Calculated properties

formula & case & method & remark & ΔE$_{seg}$ vs. mid-slab site (< 0 if segregation is favored) [eV per Al] \\
\hline
freestanding HfO$_{2}$ membrane with (001) faces and 6 cation layers, derived from the monoclinic P21/c polymorph & 2×1 cell, bare, Al–F codoped (1 Al for Hf, 1 F for O) per 53 Å² cell, dopants in the second cation layer & one-shot HSE06 on r2SCAN+rVV10 orbitals and geometries & the same calculation in r2SCAN+rVV10 missed its lab check & -0.275 \\